Calculated properties

LDA gives a Sn substitutional on Tl (Sn_{Tl}) in tetragonal Cu2TlInS4 [I-4] (1 in 4) (remark: doubtful) a net spin moment of the cell of 0.358 μB and a largest spin moment on one atom of 0.061 μB.
GGA-PBEsol gives tetragonal InP(100) [P4_2/mnm] (14.3 Å film) a surface energy of 0.45 J/m². When InP (F-43m) is measured, the surface energy is 0.86 J/m² ((110) face, fracture surface energy).
HSE gives monoclinic In2GaAlP4 [Pm] a computed widest gap near the Fermi level of 2.075 eV and a computed gap between filled and empty levels of 2.075 eV. In the lab, Al0.25Ga0.25In0.5P (alloy, F-43m) shows a band gap of 2.25 eV (disordered alloy, at direct-indirect crossover composition).
HSE predicts that orthorhombic Sr2LaRh4Sb3 [C222] has a density of states within about 0.4 eV of the Fermi level of 0.469 states/eV per atom.
SevenNet-l3i5 (machine-learned potential) gives monoclinic MgHgZn2SeS3 [Cm] a transverse speed of sound in a polycrystal of 2.019 km/s and an elastic Debye temperature of 236.1 K.
WC gives rhombohedral Ca4Ag2ZnGa(11-20) [R-3m] (10.3 Å film) a work function of 2.18 eV.
LDA predicts that monoclinic Ba2SrSn2Sb4(010) [C2/m] (10.7 Å film) (remark: doubtful: it includes the strain energy of another functional's geometry) has a surface energy of 0.57 J/m².
HSE predicts that a (001) film of HfCoAl2 (about 13 Å thick (on the ordered crystal's own axes)) has a density of states within about 0.2 eV of the Fermi level of 0.218 states/eV per atom.
TASK gives a Se substitutional on Te (Se_{Te}) (next to 2 Cd and 2 Hg) in tetragonal Cd3HgTe4 [P-4m2] (6.25% Se) a computed widest gap near the Fermi level of 1.169 eV and a computed gap between filled and empty levels of 1.169 eV. In experiments on Cd0.75Hg0.25Te (alloy, F-43m), the optical gap is 1.03 eV (film, electrodeposited, annealed at 300 C, optical absorption).
MACE-MPA-0 (machine-learned potential) predicts that hexagonal Sr2Zn6Ga3 [P-62m] has an energy of formation of -0.27 eV per atom.
GGA-PBEsol predicts that tetragonal MgLaPd2Zn(100) [I-4m2] (8.0 Å film) has a work function of 3.55 eV.
GGA-PBEsol predicts that a Ta substitutional on Ti (Ta_{Ti}) in tetragonal Ti2NbMn3 [P4/mmm] (1 in 8) has a density of states within about 0.4 eV of the Fermi level of 0.887 states/eV per atom, a spin polarisation near the Fermi level of -13.83 %, a net spin moment of the cell of 2.256 μB and a largest spin moment on one atom of 0.416 μB.
PET-OMat-S (machine-learned potential) predicts that neutral Ga on the La site (Ga_{La}) in tetragonal LaAu2GaSi [P4/nmm] (40-atom cell, from the pure elements) has a defect formation energy of 3.78 eV.
SevenNet-l3i5 (machine-learned potential) gives monoclinic Ba4GeTeI2 [P2/m] a bulk modulus of 20 GPa.
GGA-PBEsol predicts that the neutral N self-interstitial (N_{i}) in orthorhombic Zr6NO2 [Pnnm] (36-atom cell, from the pure elements) has a defect formation energy of -3.20 eV.
r²SCAN gives an O substitutional on N (O_{N}) in hexagonal Zr3AlN2 [P6_3/mmc] (1 in 12) a density of states within about 0.4 eV of the Fermi level of 0.369 states/eV per atom.
v2-sregTM predicts that hexagonal Pt3Ag [P-6m2] has a density of states within about 0.4 eV of the Fermi level of 1.086 states/eV per atom.
evGW0@r2SCAN predicts that a Cd substitutional on Zn (Cd_{Zn}) in monoclinic CaZnTeO5 [C2/c] (1 in 4) has a computed widest gap near the Fermi level of 4.365 eV and a computed gap between filled and empty levels of 4.365 eV.
r²SCAN gives tetragonal USbSe(100) [P4/nmm] (8.2 Å film) a density of states within about 0.2 eV of the Fermi level of 0.577 states/eV per atom and a spin polarisation near the Fermi level of 57.02 %.
r2SCAN+rVV10 predicts that a Fe substitutional on W (Fe_{W}) (next to 3 Se and 3 Te) in hexagonal TaW3Se6Te2 [P-6m2] (1 in 9) (remark: doubtful: the cells may be in different spin or electronic states, so their differences needn't come from the stated change) has a substitution energy of 1.79 eV.
PET-MAD-S 1.6 (machine-learned potential) gives a neutral Au vacancy (V_{Au}) (7-fold site) in monoclinic Au4In2Sb [P2_1/m] (28-atom cell, from the pure elements) a defect formation energy of 0.72 eV.
rVV10 gives a neutral Nb vacancy (Vac_{Nb}) in tetragonal NbV5Mo2 [I4/mmm] (32-atom cell, from the pure elements) (remark: doubtful: it includes the strain energy of another functional's geometry) a defect formation energy of 2.39 eV.
HSE predicts that monoclinic Cu2HgSiS3Se(010) [Cm] (11.6 Å film) has a mean distance to the nearest neighbour of 2.234 Å, a distance between the film's outermost nuclei of 11.59 Å and a shortest distance between two atoms of 2.060 Å.
r²SCAN predicts that a neutral Y vacancy (V_{Y}) (6-fold site) in hexagonal Y4ZnN3 [P6_3/mmc] (48-atom cell) has a mean outward shift of the defect site's first shell of neighbours of 0.218 Å and a largest shift of a host atom of 0.222 Å.